Task: estimate the r2SCAN with HSE06 band edges result for O-site N in VK₃O₃S [P2₁/m, no. 11] (crystallographic site 2e, x/a = 0.69, y/b = 0.25, z/c = 0.52) (remark: further charges may be stable).
Answer: free-to-bound emission linewidth at room temperature (electron capture in charge state 0) 0.64 eV

Q: What does r2SCAN+rVV10 give for a randomly substituted solid solution of AgGa₀.₅In₀.₅Te₂ [I4̄2d, no. 122]?
A: The ⟨d_NN(In–Te)⟩ is 2.80 Å and the ⟨d_NN(Ga–Te)⟩ is 2.64 Å.